Compound; Space group; System; Functional; Remark; Result
cotunnite (lead dichloride); -; (1 1 0) surface, 3.6 Å thick film; HSE; -; conduction band minimum below the vacuum level 2.85 eV
Cu4O6PbSr; C2/m; -; GGA-PBEsol; doubtful: it relaxed to a cell whose proportions differ from the given one's by over 8%; atomic volume 13.3 Å3/atom
Ga3InP4; Pm-3m; -; r²SCAN; -; calculated energy gap 0.00 eV
Co2Ge2NbV; Pm; Nb_V^{0} (site 2 of 4), cell size N_atoms = 48; HSE; -; "calculated largest gap near E_F 1.586 eV; calculated highest occupied to lowest unoccupied eigenvalue gap 1.586 eV"
MnRh3Zr4; P4/mmm; -; r²SCAN; -; "unit-cell edge length a 3.274 Å; cell parameter along the c axis 12.86 Å"
Ca3Mg4Ge4; C2/m; Sb substituting for Ge (6-fold site), 1 in 12; optB88-vdW; -; mean density of states in a window of roughly ±0.4 eV centred on E_F 0.178 states/eV per atom
Al4RhRu3; P4/mmm; Cd_Al (next to 4 Rh and 4 Ru), 1 in every 16 substituted; AM05; -; mean density of states in a window of roughly ±0.4 eV centred on E_F 0.631 states/eV per atom
BaBiLi(11-20); P63/mmc; 5.0 Å thick film; revTPSS; doubtful: it includes the strain energy of another functional's geometry; surface energy per unit area 0.54 J/m²
C5HfNb2Ta2; R-3m; -; OFR2; -; mean density of states in a window of roughly ±0.4 eV centred on E_F 0.295 states/eV per atom
Ag2HgSiS3Se; Cm; (010) surface, 7.9 Å film; r²SCAN; -; surface energy per unit area 0.30 J/m²
EuHgPb(10-10); P63mc; 4.3 Å thick film; GGA-PBEsol; -; electron work function 3.75 eV
Ti3VO8; Immm; -; PET-OMat-S (machine-learned potential); -; atomic volume 10.6 Å3/atom
CdPSe2S; -; Br substituting for Se in a sheet, 1 in 12; GGA-PBEsol; doubtful; substitution energy E_sub 0.20 eV
MnNaO6Si2 pyroxene; -; V_O^{0} (site 1 of 3), cell size N_atoms = 40; r²SCAN; -; "total magnetic moment per cell 16 μ_B; highest spin moment of any atom 3.878 μ_B"
F6Hg2TlW; Immm; -; r²SCAN; -; "unit-cell edge length a 5.993 Å; unit cell dimension b 7.552 Å; cell parameter along the c axis 9.608 Å"
AgDyTe2; P-421m; -; HSE; doubtful; calculated energy gap 1.51 eV